DFT-r2SCAN run on RbCdBiBr₃Cl₃ (P1, No. 1) finished: lowest optical phonon at the zone centre (negative if imaginary) = 28.15 cm⁻¹, mean electronic relative permittivity = 3.137, long-wavelength refractive index (mean over directions) = 1.771
DFT-PBEsol run on Cu3ZnGa2 (P4/mmm) finished: lowest optical phonon at the zone centre (negative if imaginary) = 83.42 cm⁻¹
DFT-PBEsol run on Ca₆SnSe₂S₆ (Fm-3m, No. 225) finished: lowest optical phonon at the zone centre (negative if imaginary) = 86.60 cm⁻¹, birefringence (extraordinary less ordinary index) = 0.000
DFT-PBEsol run on TiFeO₃ (Amm2, No. 38) finished: lowest optical phonon at the zone centre (negative if imaginary) = 95.52 cm⁻¹
DFT-HSE06 run on LuIrSi₃ (I4mm, No. 107) finished: lowest optical phonon at the zone centre (negative if imaginary) = 86.13 cm⁻¹
PET-OMat-S (machine-learned potential) run on iron monoaluminide (FeAl) (Imma, No. 74), +2% biaxial strain parallel to (001) finished: lowest optical phonon at the zone centre (negative if imaginary) = 152.4 cm⁻¹
PET-OMat-S (machine-learned potential) run on CoSn2 (I4/mcm), +2.4% uniaxial strain along [100], other dimensions held finished: lowest optical phonon at the zone centre (negative if imaginary) = 92.86 cm⁻¹
DFT-HSE06 run on CaAuZn₂Sn (I4mm, No. 107) finished: lowest optical phonon at the zone centre (negative if imaginary) = 55.28 cm⁻¹
r2SCAN+rVV10 run on orthorhombic germanium selenide, +1% uniaxial strain parallel to [010] finished: lowest optical phonon at the zone centre (negative if imaginary) = 32.40 cm⁻¹
DFT-HSE06 run on Al3Ni2 (Cmmm) finished: lowest optical phonon at the zone centre (negative if imaginary) = 137.1 cm⁻¹
HSEsol run on Cu₂AlBSe₄ (I-4, No. 82), +1.5% uniaxial strain parallel to [001] finished: lowest optical phonon at the zone centre (negative if imaginary) = 70.72 cm⁻¹
DFT-r2SCAN run on Al2AsBi (I-42d) finished: lowest optical phonon at the zone centre (negative if imaginary) = 61.85 cm⁻¹, mean lattice thermal conductivity at 300 K = 19.20 W/(m K), lattice thermal conductivity across the c axis at 300 K = 19.96 W/(m K), lattice thermal conductivity along the c axis at 300 K = 17.69 W/(m K), mean lattice thermal conductivity at 300 K with a single isotope of each element = 19.20 W/(m K)
DFT-PBEsol run on Li₂GaAlO₄ (I-4, No. 82) finished: lowest optical phonon at the zone centre (negative if imaginary) = 246.4 cm⁻¹
DFT-HSE06 run on ZrAgIn (F-43m, No. 216) finished: lowest optical phonon at the zone centre (negative if imaginary) = 153.4 cm⁻¹
DFT-HSE06 run on YCu₂Si₂ (I4/mmm, No. 139) finished: lowest optical phonon at the zone centre (negative if imaginary) = 126.1 cm⁻¹
r2SCAN+D3(BJ) run on PdGe₂TeS₄Se (P1, No. 1) finished: lowest optical phonon at the zone centre (negative if imaginary) = 88.47 cm⁻¹
PET-MAD-S 1.6 (machine-learned potential) run on BaMgHg₂Al₂ (P-3m1, No. 164), fixed BaMgAu₂Al₂ cell finished: lowest optical phonon at the zone centre (negative if imaginary) = 48.43 cm⁻¹
DFT-r2SCAN run on Ag₂Ga₂S₃Te (C2, No. 5), -0.75% biaxial strain parallel to (010) finished: lowest optical phonon at the zone centre (negative if imaginary) = 24.32 cm⁻¹
DFT-r2SCAN run on NbRu₃ (P6₃/mmc, No. 194) finished: lowest optical phonon at the zone centre (negative if imaginary) = -82.25 cm⁻¹
HISS run on CaLa₂Ga₃ (P4/mmm, No. 123) finished: lowest optical phonon at the zone centre (negative if imaginary) = 63.77 cm⁻¹
HSE06+D3(BJ) run on Hf₂NbTe₂ (I4/mmm, No. 139) finished: lowest optical phonon at the zone centre (negative if imaginary) = 62.49 cm⁻¹
DFT-PBEsol run on Na₅InO₄ (P2/m, No. 10) finished: lowest optical phonon at the zone centre (negative if imaginary) = 63.90 cm⁻¹
DFT-PBEsol run on BaLaNi2Ru2Ge4 (C222) finished: lowest optical phonon at the zone centre (negative if imaginary) = 71.78 cm⁻¹
SevenNet-l3i5 (machine-learned potential) run on MgV₂S₄ (C2/m, No. 12) finished: lowest optical phonon at the zone centre (negative if imaginary) = 133.4 cm⁻¹
DFT-r2SCAN run on Cs2TiBr4Cl2 (I4/mmm), on the lattice of Rb2TiBr4Cl2 finished: lowest optical phonon at the zone centre (negative if imaginary) = 35.66 cm⁻¹, mean electronic relative permittivity = 3.655, long-wavelength refractive index (mean over directions) = 1.912
DFT-HSE06 run on TiIr (Cmmm, No. 65), -1.5% biaxial strain parallel to (001) finished: lowest optical phonon at the zone centre (negative if imaginary) = 109.9 cm⁻¹
DFT-r2SCAN run on Rb₂KTeH (P4/mmm, No. 123), +3% uniaxial strain parallel to [100] finished: lowest optical phonon at the zone centre (negative if imaginary) = 31.51 cm⁻¹, mean electronic relative permittivity = 3.555, long-wavelength refractive index (mean over directions) = 1.886
DFT-PBEsol run on Pb₃Se₄ (C2/m, No. 12) finished: lowest optical phonon at the zone centre (negative if imaginary) = 38.57 cm⁻¹
PET-OMat-S (machine-learned potential) run on tellurium (Te) (P3₁21, No. 152) finished: lowest optical phonon at the zone centre (negative if imaginary) = 77.76 cm⁻¹
DFT-PBEsol run on NbCuAl (P4/nmm) finished: lowest optical phonon at the zone centre (negative if imaginary) = 102.1 cm⁻¹
EAM (force field) run on NiCuAl2 (Fm-3m) finished: lowest optical phonon at the zone centre (negative if imaginary) = 152.3 cm⁻¹
DFT-PBEsol run on Ti₂Rh (I4/mmm, No. 139), -3.6% biaxial strain parallel to (001) finished: lowest optical phonon at the zone centre (negative if imaginary) = 185.6 cm⁻¹